DFT results

compound  system  functional  remark  surface energy (mean of both faces) [J/m²]  energy relative to the bulk monoclinic (P21/c) phase [meV per cation]
a free-standing (-101) film of 7 cation layers cut from monoclinic (P21/c) HfO2  bare  one-shot HSE06 on r2SCAN+rVV10 orbitals and geometries  not checked against measurements  1.47  456.0